First-principles data

TiSiC2 [P63mc, no. 186], +2.4% shear deformation between [0001] and [11-20] by DFT (PBEsol) (remark: doubtful) => static dielectric constant ε0 24.4
ordered Ga0.5Al0.5P0.5As0.5 [Pmm2, no. 25], at 6 GPa by DFT (PBEsol) (remark: doubtful) => static dielectric constant ε0 11.8
InBi2Se4Cl [C2/m, no. 12] by DFT (PBEsol) (remark: doubtful) => static dielectric constant ε0 53.2
Mg3Ga2O6 (magnesium gallium oxide) [R3m, no. 160] by DFT (PBEsol) => static dielectric constant ε0 11.5
Na2Nb2Se3O [P3m1] by DFT (PBEsol) (remark: doubtful) => static dielectric constant ε0 15.4
BaAl2TiO6 (barium aluminum titanium oxide) [R-3, no. 148] by DFT (PBEsol) => static dielectric constant ε0 18.2
KAlO2 [Pbca], +1.6% biaxial strain in the (001) plane, other dimensions held by DFT (r2SCAN) => static dielectric constant ε0 8.4
21H-SiC [P3m1], -3% biaxial strain in the (0001) plane by DFT (r2SCAN) => static dielectric constant ε0 9.7 [experiment: unstrained SiC (hexagonal, P63mc): static permittivity = 9.66]
ScIn2YN4 (scandium indium yttrium nitride) [Pmm2, no. 25] by DFT (PBEsol) => static dielectric constant ε0 12.4
Cs2PbF6 [Fm-3m], on the lattice of Cs2SnF6 by DFT (r2SCAN) => static dielectric constant ε0 6.0
Ga2O3 (gallium oxide) [Pbca, no. 61] by DFT (PBEsol) => static dielectric constant ε0 15.8 [experiment: Ga2O3 (β, monoclinic, C2/m): static permittivity = 10]
Mg4CsSbAs2 [P4/mmm, no. 123] by DFT (PBEsol) (remark: doubtful) => static dielectric constant ε0 14.6